Simulation summary

According to PET-MAD-S 1.6 (machine-learned potential), TiNbCN [P4/mmm] has a formation energy of -1.27 eV/atom.

At the PET-OMat-S (machine-learned potential) level, AgIn2Sn [Cmmm] (remark: doubtful: it relaxed to a cell whose proportions differ from the given one's by over 8%) shows a formation energy of 0.06 eV/atom.

According to DFT (PBE), InAlO3 [R32] (R32 order with 88% unlike pairs) has a formation energy of -2.14 eV/atom.

At the revPBE level, In$_2$GeSiO$_7$ [C2/m] (C2/m-type order, 100% pairs of dissimilar atoms) shows a formation energy of -1.77 eV/atom.

At the DFT (PBE) level, MnCoGa$_2$ [P4/mmm] (remark: doubtful: it includes the strain energy of another functional's geometry) shows a formation energy of -0.16 eV/atom.

At the MACE-MPA-0 (machine-learned potential) level, ordered Ba$_{0.5}$Sr$_{0.5}$Zr$_{0.5}$Ti$_{0.5}$O$_3$ [P4/nmm] shows a formation energy of -3.31 eV/atom.

According to DFT-LDA, Y2CoAl8 [P4/mmm] (remark: doubtful: it includes the strain energy of another functional's geometry) has a formation energy of -0.49 eV/atom.

According to DFT (PBE), NaBiF2Br2 [P4mm] has a formation energy of -1.75 eV/atom.

At the DFT-LDA level, BaCd$_2$CSe [P3m1] shows a formation energy of -0.11 eV/atom.

At the DFT (PBEsol) level, TiFeCoNi [Pmm2] shows a formation energy of -0.20 eV/atom.

According to MS2, LiNbO3 [Cmcm] (remark: doubtful: it includes the strain energy of another functional's geometry) has a formation energy of -2.43 eV/atom. As measured, LiNbO3 (hexagonal, R3c) has a formation enthalpy of -1365.2 kJ/mol (298 K).

At the DFT (PBEsol) level, GaPO$_4$ [I-4] (remark: doubtful: it includes the strain energy of another functional's geometry) shows a formation energy of -2.06 eV/atom. In the lab, GaPO4 (trigonal, P3121) shows a formation enthalpy of -1413 kJ/mol, or -2.441 eV/atom.

According to r²SCAN+rVV10, Al4C2Si [R3m] (remark: doubtful: it includes the strain energy of another functional's geometry) has a formation energy of 0.16 eV/atom.

According to DFT (PBEsol), InGaAlSb3 [Cm] has a formation energy of -0.09 eV/atom.

According to DFT (r2SCAN), Ga$_5$SbP$_4$As$_2$ [Cm] (remark: doubtful: it includes the strain energy of another functional's geometry) has a formation energy of -0.27 eV/atom.

At the MACE-MPA-0 (machine-learned potential) level, Zn$_3$Al$_2$Ge$_3$N$_8$ [Pm] shows a formation energy of -0.29 eV/atom.